diamond cubic silicon, H-Au pair (H$_{i}$–Au$_{Si}$), charge 0, spin 1, about Cs symmetry, nucleus: Si with 3 Si at 2.33 to 2.35 Å and 1 Au at 2.48 Å, 2.48 Å from the atom with the most spin, mean of 2 alike
functional: DFT-HSE06
remark: the ground state is unsure; the isotropic part lacks core polarization
²⁹Si Fermi contact term: -61.9 MHz
silicon-29 dipolar hyperfine coupling constant (A∥ − A$_{iso}$)/2: -17.2 MHz

4H-silicon carbide (P6$_{3}$mc), Al-on-Si substitution (Al$_{Si}$), 4H polytype, charge 0, spin 1/2, on the hexagonal site of Si, about C1 symmetry, nucleus: Si with 4 C at 1.85 to 1.90 Å, 1.85 Å from the atom with the most spin, mean of 2 alike
functional: DD-PBE0 on HSE06 geometries
remark: the cell is far too small for this state; sensitive to the k-mesh; the isotropic part lacks core polarization
²⁹Si Fermi contact term: 9.16 MHz
silicon-29 dipolar hyperfine coupling constant (A∥ − A$_{iso}$)/2: -0.30 MHz

beta-Si3N4 (P63/m), vacancy of Si, charge 0, spin 1, about Cs symmetry, nucleus: Si with 4 N at 1.73 to 1.74 Å, 4.38 Å from the atom with the most spin, mean of 2 alike
functional: PBEsol on HSE06 geometries
remark: the isotropic part lacks core polarization
²⁹Si Fermi contact term: -0.54 MHz
silicon-29 dipolar hyperfine coupling constant (A∥ − A$_{iso}$)/2: -0.26 MHz